DFT results

Compound	Symmetry	Case	Theory	Remark	Hydrogen Bader net charge at a total defect charge of -4 [e]	Hydrogen Bader net charge at a total defect charge of -5 [e]
HfO₂ (hafnium oxide)	Pca2₁, no. 29	H replacing O, substitutional site 4a, first coordination shell 4 × Hf and 3 × O, average site-to-neighbour distance 2.33 Å	r2SCAN	this charge state isn't settled	-0.63	-0.62